TiO2 (rutile, P4₂/mnm, clean (110) surface), etch step F2(g) → F (on 1 O) + F (on 1 Ti) (F2 breaking its F-F bond), 1.15 nm² cell; r2SCAN+rVV10 (remark: sensitive to the slab's thickness); F-F distance at the transition state, a bond that the reaction breaks 1.45 Å; lower bound on the imaginary-mode wavenumber of the transition state 93 1/cm
Si(100)-(2×1), with one F on each dimer atom, etch step F2(g) → F (on a further Si) + F (on a further Si and a further Si), with the surface's Si-Si parted (the first reaction of F2 near the Si-Si back bond of (*Si)SiF3; once the site has reacted with 2 F2), 1.18 nm² cell; r2SCAN+rVV10 (remark: the saddle may be that of another motion); F-F distance at the transition state, a bond that the reaction breaks 1.41 Å; lower bound on the imaginary-mode wavenumber of the transition state 59 1/cm